| Crystal | Case | Theory | Remark | Absolute IR intensity A per cell (E ∥ surface, both directions summed) [km/mol] |
|---|---|---|---|---|
| hydroxylated (101) face of α-cristobalite SiO2 with 4.9 OH nm⁻² present as single silanols | band of the antisymmetric C-H stretch of CH2 bonded to C and N (one mode per cell) at the reacting site after the step O-H* + Hf(NEt2)4 → O-Hf(NEt2)3* + HNEt2, 1.6 nm² supercell | PBEsol | not checked against measurements; the product may have lower forms; rough, from few k-points | 9.6 |